wurtzite GaN (P63mc), Be on Ga's site next to a vacancy of Ga, charge -1, spin 3/2, about C1 symmetry, nucleus: Ga with 4 N at 1.93 to 1.96 Å, 4.75 Å from the atom with the most spin by DD-PBE0 on HSE06 geometries => e²qQ/h for ⁶⁹Ga 11.4 MHz, net unpaired spin inside the atomic Voronoi polyhedron -0.004 electrons
monoclinic gallium oxide, Ga-site Mg complexed with Ga-site Al (Mg_{Ga}–Al_{Ga}), charge +1, spin 1, on the Ga site with 6 O at a mean 2.00 Å and the Ga site with 6 O at a mean 2.00 Å, about C1 symmetry, nucleus: Ga with 4 O at 1.81 to 1.92 Å, 1.92 Å from the atom with the most spin by PBEsol on HSE06 geometries => e²qQ/h for ⁶⁹Ga 25.4 MHz, net unpaired spin inside the atomic Voronoi polyhedron -0.003 electrons